Simulation summary

trigonal InPt2Te3 [P-3m1] by r²SCAN+rVV10 => band centre from the Fermi level (filled shells, Te 5s) -12.15 eV, electrons per atom (filled shells, Te 5p) 4.1, band centre from the Fermi level (filled shells, Te 5p) -4.01 eV
rhombohedral In2ScSe4 [R-3m] by r²SCAN+rVV10 => band centre from the Fermi level (filled shells, Se 4p) -4.29 eV
Sn4Sb3Se [Cmmm] by r²SCAN+rVV10 => band centre from the Fermi level (filled shells, Sb 5p) -3.04 eV, electrons per atom (filled shells, Se 4p) 4.4, band centre from the Fermi level (filled shells, Se 4p) -3.26 eV
FeYb2S4 thiospinel by r2SCAN => band centre from the Fermi level (filled shells, S 3p) -2.88 eV
orthorhombic AlAg2BaS4 [I222] by r2SCAN => band centre from the Fermi level (filled shells, S 3p) -2.51 eV
tetragonal UGeSe [I4/mmm] by r2SCAN => band centre from the Fermi level (filled shells, Ge 4p) -2.30 eV, electrons per atom (filled shells, Se 4p) 4.3, band centre from the Fermi level (filled shells, Se 4p) -3.40 eV
rock-salt InTe by r²SCAN+rVV10 => band centre from the Fermi level (filled shells, Te 5p) -3.36 eV
orthorhombic BaGeP [Pmma] by r²SCAN+rVV10 => band centre from the Fermi level (filled shells, P 3p) -2.01 eV
Cu2AlSeS2 [Cc] by r2SCAN => band centre from the Fermi level (filled shells, S 3p) -3.95 eV
monoclinic Sn2AgCaS4 [P2/m] by r2SCAN => band centre from the Fermi level (filled shells, S 3p) -3.29 eV
hexagonal Ce2KSe3 [P6_3/mmc] by r²SCAN+rVV10 => band centre from the Fermi level (filled shells, Se 4p) -3.66 eV
monoclinic Y4SiSe2S [P2/m] by r2SCAN => band centre from the Fermi level (filled shells, S 3p) -5.29 eV